[HSE06 on r2SCAN geometries] non-crystalline InGaZnO₄, O atom (bonded to 1 In, 2 Ga and 1 Zn; 2.71 Å from the defect) at an O vacancy holding one H (charge -1; as H on metal; the missing O was bonded to 2 In and 1 Ga; nearest metals In at 1.9 Å, In at 2.5 Å, Ga at 3.1 Å, Ga at 3.7 Å and Ga at 3.8 Å) (remark: such values missed their lab check; a learned potential made the glass; it may ionize in a larger cell; metals trap two of the electrons, and in HSE06 such forms are almost never as stable as charge +1): oxygen-17 quadrupolar coupling C_Q = 3.40 MHz